Computed values

crystal; system; theory; remark; infrared intensity per cell for polarization perpendicular to the surface [km/mol]
Si(001)-(2×1):H surface (termination intact outside the sites involved); band of the antisymmetric deformation of SiH3 bonded to Si (4 modes per cell) at the reacting site after the step Si2H6(g) → SiH3* + SiH3* (at the two atoms of one dimer (bare Si and bare Si)), cell covering 2.4 square nanometres; r2SCAN+rVV10; "not checked against measurements; this method's intensities are noisy on Si and Ge, and weak ones by twofold or more; the product may have lower forms"; 3.6
Q³ α-cristobalite SiO2(101) surface (4.9 SiOH nm⁻²); band of the bend of OH bonded to Si (one mode per cell) at the reacting site after the step O-H* + RuCp2 → O-Ru(C5H5)* + CpH, cell covering 1.6 square nanometres; GGA-PBEsol; "not checked against measurements; the product may have lower forms"; 31